Simulation summary

Q: What does r2SCAN+U give for FeAl$_{2}$O$_{4}$ (I4$_{1}$/amd, #141)?
A: The mean Bader basin volume (Fe) is 10.9 Å³, the mean Bader basin volume (Al) is 3.2 Å³ and the mean Bader basin volume (O) is 12.6 Å³.

Task: estimate the r2SCAN meta-GGA result for Fe13Ir3 (Amm2).
Answer: mean Bader basin volume (Fe) 11.2 Å³ and mean Bader basin volume (Ir) 17.6 Å³

Task: estimate the r2SCAN meta-GGA result for CaCu$_{2}$F$_{9}$ (P321, #150).
Answer: mean Bader basin volume (Ca) 12.3 Å³, mean Bader basin volume (Cu) 6.7 Å³ and mean Bader basin volume (F) 13.8 Å³

Task: estimate the r2SCAN meta-GGA result for MnCoIrSn (F-43m).
Answer: mean Bader basin volume (Mn) 10.6 Å³, mean Bader basin volume (Co) 12.4 Å³, mean Bader basin volume (Ir) 20.5 Å³ and mean Bader basin volume (Sn) 15.0 Å³